First-principles data

formula, system, functional, remark, polycrystalline bulk modulus in the Hill approximation [GPa], modulus of rigidity (Hill average) [GPa]
12.5 cat.% P-doped tetragonal Hf₀.₅Zr₀.₅O₂ (P42/nmc) with compensating vacancies on 3.12% of cation sites, "zero external stress, random alloy modelled by one Zr₁₄Hf₁₃P₄O₆₄ SQS", r²SCAN+rVV10, "not checked against measurements; the tetragonal cell is distorted, and is tetragonal only on average", 170, 45
"tetragonal (P42/nmc) ZrO₂ with Si on 6.25% of the cation sites, the dopants occupying adjacent cation planes in turn, normal to the c axis of the polar phase", fully relaxed Zr₃₀Si₂O₆₄ supercell, r²SCAN+rVV10, not checked against measurements, 158, 56
"Pca2_1 Hf₀.₅Zr₀.₅O₂:(La,Y) with 3.12% La and 3.12% Y on the cation sublattice and 1.56% charge-compensating V_O on the O sublattice", "zero external stress, random alloy modelled by one Hf₁₅Zr₁₅LaYO₆₃ SQS", DFT (r2SCAN), not checked against measurements, 202, 103
"HfO₂:Y,Si (P21/c monoclinic), Y on 12.5% and Si on 6.25% of cation sites, compensating vacancies on 3.12% of O sites", "zero external stress, random alloy modelled by one Hf₂₆Y₄Si₂O₆₂ SQS", r²SCAN+rVV10, not checked against measurements, 162, 87
"polar orthorhombic (Pca21) HfO2 with Al on 6.25% of the cation sites, Ti on 3.12% of the cation sites and compensating vacancies on 1.56% of the O sites", "stress-free, one quasi-random Hf29Al2TiO63 cell", r²SCAN+rVV10, "not checked against measurements; uncertain, as one strain is very soft", 204, 94
polar orthorhombic (Pca21) HfO₂ with Al on 6.25% of the cation sites and Ta on 6.25% of the cation sites, "zero external stress, random alloy modelled by one Hf₂₈Al₂Ta₂O₆₄ SQS", DFT (PBEsol), not checked against measurements, 202, 105
"antimony-doped ZrO₂ in the polar Pca2_1 phase, Sb on 18.8% of cation sites with compensating V_O on 4.69% of O sites", "zero external stress, random alloy modelled by one Zr₂₆Sb₆O₆₁ SQS", hybrid DFT (HSE06), "not checked against measurements; uncertain, as one strain is very soft", 117, 67
"tetragonal (P42/nmc) ZrO₂ with Ce on 6.25% of the cation sites, the dopants occupying adjacent cation planes in turn, normal to the c axis of the polar phase", fully relaxed Zr₃₀Ce₂O₆₄ supercell, r²SCAN+rVV10, not checked against measurements, 192, 76
HfO₂ in the tetragonal P42/nmc phase with 25% zirconium substitution on the cation sublattice, "zero external stress, random alloy modelled by one Hf₂₄Zr₈O₆₄ SQS", r²SCAN+rVV10, not checked against measurements, 206, 75
"chromium-doped HfO₂ in the polar Pca2_1 phase, Cr on 12.5% of cation sites with compensating V_O on 3.12% of O sites", "zero external stress, random alloy modelled by one Hf₂₈Cr₄O₆₂ SQS", DFT (PBEsol), not checked against measurements, 209, 94
polar orthorhombic (Pca21) Hf₀.₅Zr₀.₅O₂ with Gd on 3.12% of the cation sites and Ta on 3.12% of the cation sites, "zero external stress, random alloy modelled by one Hf₁₅Zr₁₅GdTaO₆₄ SQS", hybrid DFT (HSE06), not checked against measurements, 208, 111
polar orthorhombic Hf₀.₅Zr₀.₅O₂ containing Ge on 6.25% of cation sites and uncompensated V_O on 3.12% of O sites, "zero external stress, random alloy modelled by one Hf₁₅Zr₁₅Ge₂O₆₂ SQS", r²SCAN+rVV10, not checked against measurements, 164, 99
polar orthorhombic (Pca21) HfO2 with Nb on 12.5% of the cation sites and N on 6.25% of the anion sites, "stress-free, one quasi-random Hf28Nb4O60N4 cell", hybrid DFT (HSE06), not checked against measurements, 218, 117
polar orthorhombic (Pca21) ZrO₂ with Sn on 25% of the cation sites, "zero external stress, random alloy modelled by one Zr₂₄Sn₈O₆₄ SQS", DFT (LDA), "not checked against measurements; uncertain, as one strain is very soft", 166, 97
polar orthorhombic (Pca21) ZrO2 with N on 1.56% of the anion sites and F on 1.56% of the anion sites, fully relaxed Zr₃₂O₆₂NF supercell, hybrid DFT (HSE06), not checked against measurements, 210, 108
"polar orthorhombic (Pca21) ZrO2 with Al on 12.5% of the cation sites and compensating vacancies on 3.12% of the O sites, with the dopants filling adjacent cation planes in turn, normal to the polar phase's a axis", "stress-free, Zr28Al4O62 cell", r²SCAN+rVV10, not checked against measurements; the polar phase is strongly distorted, 200, 81
"polar orthorhombic (Pca21) ZrO2 with La on 12.5% of the cation sites, Ce on 6.25% of the cation sites and compensating vacancies on 3.12% of the O sites", "stress-free, one quasi-random Zr26La4Ce2O62 cell", DFT (LDA), not checked against measurements; the polar phase is strongly distorted, 213, 85
tetragonal (P42/nmc) phase of HfO₂ with cation-site Y on 12.5% of cation sites and anion-site F on 6.25% of anion sites, "zero external stress, random alloy modelled by one Hf₂₈Y₄O₆₀F₄ SQS", r²SCAN+rVV10, "not checked against measurements; the tetragonal cell is distorted, and is tetragonal only on average", 194, 71
"praseodymium-doped HfO₂ in the polar Pca2_1 phase, Pr on 6.25% of cation sites with compensating V_O on 1.56% of O sites", "zero external stress, random alloy modelled by one Hf₃₀Pr₂O₆₃ SQS", DFT (r2SCAN), not checked against measurements, 204, 105
Hf₀.₅Zr₀.₅O₂ with the monoclinic P21/c structure and 12.5% cationic substitution by Te, "zero external stress, random alloy modelled by one Hf₁₄Zr₁₄Te₄O₆₄ SQS", r²SCAN+rVV10, not checked against measurements, 199, 87
"ZrO₂ in the tetragonal P42/nmc structure with Zn replacing 9.38% of the cations, charge-balanced by vacancies on 4.69% of the O sites", "zero external stress, random alloy modelled by one Zr₂₉Zn₃O₆₁ SQS", r²SCAN+rVV10, "not checked against measurements; the tetragonal cell is distorted, and is tetragonal only on average", 193, 78
"Pca2_1 HfO₂:(La,Ce) with 12.5% La and 6.25% Ce on the cation sublattice and 3.12% charge-compensating V_O on the O sublattice", "zero external stress, random alloy modelled by one Hf₂₆La₄Ce₂O₆₂ SQS", DFT (LDA), not checked against measurements; the polar phase is strongly distorted, 219, 92
"Pca2_1 HfO₂:(La,Sc) with 3.12% La and 3.12% Sc on the cation sublattice and 1.56% charge-compensating V_O on the O sublattice", "zero external stress, random alloy modelled by one Hf₃₀LaScO₆₃ SQS", r²SCAN+rVV10, not checked against measurements, 215, 112
polar orthorhombic (Pca21) Hf0.5Zr0.5O2 with Sc on 12.5% of the cation sites and compensating vacancies on 3.12% of the O sites, "stress-free, one quasi-random Hf14Zr14Sc4O62 cell", hybrid DFT (HSE06), not checked against measurements, 199, 90